Q: What does DFT-PBEsol give for an isolated Ta adatom on Ti(0001) (remark: the program warned about an electronic state)?
A: The closest Ti separation at the diffusion saddle point (lowest-barrier hop) is 2.32 angstrom, the adatom z coordinate at the saddle point of the easiest hop, with the clean surface's topmost atom at z = 0 is 1.69 angstrom and the absolute value of the Hirshfeld-projected spin moment on the adatom, easiest-hop TS is 0.58 μB.

Task: estimate the r²SCAN+rVV10 result for one adsorbed Pd atom on the bare (100) surface of TiN (remark: the program warned about an electronic state).
Answer: closest Ti separation at the diffusion saddle point (lowest-barrier hop) 2.54 angstrom, adatom z coordinate at the saddle point of the easiest hop, with the clean surface's topmost atom at z = 0 1.99 angstrom, Bader charge at the transition state of the lowest-barrier hop -0.45 e and absolute value of the Hirshfeld-projected spin moment on the adatom, easiest-hop TS 0.00 μB